crystal	space group	functional	remark	mixing enthalpy with respect to P63/mmc SrAuAs and P63/mmc CaAuAs [meV per atom]
monoclinic SrCa$_{3}$Au$_{4}$As$_{4}$	C2/m	HSE06	doubtful: it includes the strain energy of another functional's geometry	3.874
Sr3CaAu4As4	C2/m	LDA	doubtful: it includes the strain energy of another functional's geometry	4.174
SrCaAu2As2	Imm2	PBEsol+D3(BJ)	doubtful: it includes the strain energy of another functional's geometry	9.430